First-principles data

Within HISS, amorphous indium zinc oxide (2:1 In:Zn) with one O replaced by F (In–O bond distances of 2.09, 2.09 and 2.12 Å at this oxygen site before the defect is introduced) (remark: a learned potential made the glass; not checked against measurements; one site in one model) is found to have a Fermi level, counted upwards from the conduction band minimum, at which the ion takes two electrons and parts into a neutral O vacancy and a distant ion (charge +1) of 0.66 eV.